Calculated properties

SnNb2O6 in C2/c, -3% biaxial strain in the (001) plane
functional: r2SCAN meta-GGA
strain energy per atom: 17.59 meV/atom
average in-plane stress (tensile positive): -7.422 GPa

B4N3As in P3m1, +1.2% biaxial strain in the (0001) plane
functional: DFT (PBEsol)
remark: doubtful
strain energy per atom: 0.697 meV/atom

ScZrMn₄ in F-43m, No. 216
functional: rev-vdW-DF2+SOC
computed band-gap energy: 0.00 eV

CaAl2O4 in P21/m, -2.4% uniaxial strain along [100]
functional: r2SCAN meta-GGA
lowest ω_opt(Γ) (< 0 if imaginary): 165.2 1/cm
average ε∞: 3.074
static refractive index n(0) averaged over directions: 1.753
experimental value: unstrained CaAl2O4 (P21/c): refractive index = 1.643 (at 589 nm)

YSeO3F in P21/m, +1.5% uniaxial strain along [100], other dimensions held
functional: DFT (PBEsol)
computed minimum direct band gap: 4.057 eV

Na₂HgBr₂I₂ in P1, No. 1, fixed Ag₂HgBr₂I₂ cell
functional: DFT (PBEsol)
computed minimum direct band gap: 2.100 eV

LiCd₂GaS₄ in I-42m, No. 121, -3% (001) biaxial strain
functional: PET-OMat-S (machine-learned potential)
volume per atom: 22.7 Å³ per atom

MgScTi in P3m1, No. 156
functional: HSE06 hybrid DFT
lowest ω_opt(Γ) (< 0 if imaginary): 101.0 1/cm